Computed values

trigonal C3NbTa3W2 (P3m1, trigonal) (ordered, space group P3m1, 25% unlike pairs) was studied in RPA@r2SCAN, where its energy relative to the P3m1 ordering with 0% unlike pairs equals -19.64 meV/atom.

trigonal Mo3S4Se2Te2W (P3m1, trigonal) (ordered, space group P3m1, 4% unlike pairs) was studied in mBEEF (remark: doubtful: it includes the strain energy of another functional's geometry), where its energy relative to the P3m1 ordering with 0% unlike pairs equals 0.305 meV/atom.